First-principles data

Gd2CCl (R-3m), (10-14) surface, ending in Gd over CCl; r2SCAN; magnetic moment within the atomic spheres of the uppermost Gd atoms 7.00 μ_B
NiMnF6 (01-12) surface (R-3, #148), F termination above 2 F; r2SCAN+U; surface energy γ 0.47 J/m2
Mg6SeS5 (C2/m, #12), Se on the S site, site 4g at 0 0.33 0, in the growth that favours it most; r2SCAN with HSE06 band edges; energy of formation for net charge +2 with the electron chemical potential at the VBM 0.43 eV; energy of formation for net charge +1 with the electron chemical potential at the VBM -0.20 eV; energy of formation for net charge 0 with the electron chemical potential at the VBM 0.03 eV
MnCoSb (111) surface (Fm-3m, #225), a half-occupied layer of Mn termination above Co; r2SCAN; WF 3.71 eV
TmAu2 (101) surface (I4/mmm, #139), Au termination above Tm; r2SCAN; Δz of surface Au (positive away from the slab center) -0.12 Å
KInP2O7 (P21/c), (110) surface, ending in O over half a plane of K2O2 and K; r2SCAN; Δz of surface O (positive away from the slab center) 0.03 Å
Li3Al2 (01-12) surface (R-3m, #166), a half-occupied layer of Li termination above Li and Al; r2SCAN; WF 3.08 eV
Ca2AuSb (Fm-3m, #225), interstitial H, in the growth that favours it most; r2SCAN+rVV10 with HSE06 band edges; energy of formation for net charge +1 with the electron chemical potential at the VBM 1.29 eV; energy of formation for net charge 0 with the electron chemical potential at the VBM 1.53 eV; energy of formation for net charge -1 with the electron chemical potential at the VBM 1.54 eV